DFT results

| formula | space group | case | theory | remark | result |
|---|---|---|---|---|---|
| LiAlTi2O6 | P4/mmm | - | PBE | doubtful | hole conductivity effective mass (directional harmonic mean) 1.697 m0 |
| elpasolite Cs2LiLaCl6 | Fm-3m | at 2 GPa | PBEsol | - | computed direct band gap 4.746 eV |
| Cd2SSe | No. 166 | - | PET-MAD-S 1.6 (machine-learned potential) | - | V/N 21.5 Å^3/atom |
| Mg4Se3S | No. 221 | +2.4% shear strain between [001] and [110] | PBE | - | computed energy band gap 1.76 eV |
| Hf3CN2 | Cmcm | - | WC | - | DOS within ~0.4 eV of EF 0.243 states/eV per atom |
| FeLa2BiO6 | No. 148 | -0.8% uniaxial strain along [1-100] | PBEsol | - | V/N 14.3 Å^3/atom |
| Mg2HfGeO6 | No. 146 | - | SevenNet-0 (machine-learned potential) | - | isotropic shear modulus μ (Hill approximation) 72.69 GPa; Young's modulus (Voigt–Reuss–Hill average) 187.2 GPa; elastic tensor component C11 280.9 GPa; elastic tensor component C12 124.6 GPa; elastic tensor component C13 79.24 GPa; elastic tensor component C33 216.4 GPa |
| ZrZnSi | P-62m | - | PBEsol | - | enthalpy of formation -0.59 eV per atom |
| MoReTe4 | No. 8 | +1.5% shear strain between [010] and [100] | LDA | - | DOS within ~0.2 eV of EF 0.444 states/eV per atom |
| H2SeO3 | No. 1 | - | rev-vdW-DF2 | - | V/N 10.9 Å^3/atom |
| MgCdCr4Se8 | No. 216 | spins alternating (001) planes | PBE | - | net spin moment 0.00 μ_B/atom |
| TiZrPTe2 | - | ultrathin sheet | WC | - | DOS within ~0.2 eV of EF 0.470 states/eV per atom |